{"formula": "CaDyScSe4", "sg": "Pnma", "xc": "r2SCAN, at 300 K with vibrations", "vibrationally corrected r²SCAN volume at 300 K [Å^3/atom]": 25.68}
{"formula": "tetragonal Se₂Ta₃", "sg": "I4/mmm", "xc": "r2SCAN+rVV10, at 300 K with vibrations", "vibrationally corrected r²SCAN volume at 300 K [Å^3/atom]": 19.56}
{"formula": "D023-Ga₃Zr", "sg": "I4/mmm", "xc": "r2SCAN, at 300 K with vibrations", "vibrationally corrected r²SCAN volume at 300 K [Å^3/atom]": 17.27}
{"formula": "rhombohedral As₂BaCa₂O₈", "sg": "R3̄", "xc": "r2SCAN, at 300 K with vibrations", "vibrationally corrected r²SCAN volume at 300 K [Å^3/atom]": 13.76}